DFT results

1. LiGeNO [#29]: PBEsol calculated density 4.174 g/cm³, average distance from each atom to its closest neighbor 1.812 Å, unit-cell parameter a 5.405 Å, lattice parameter b 6.467 Å, c lattice constant 4.989 Å, average distance from Ge to its 4 nearest neighbors 1.836 Å
2. Ba₂ZrTiO₆ [#123]: revPBE cell volume per atom 14.3 Å3/atom
3. In₂TeS [#31]: PET-MAD-S 1.6 (machine-learned potential) compression modulus 26 GPa
4. Si₂CGe [#31]: SevenNet-0 (machine-learned potential) formation enthalpy 0.33 eV/atom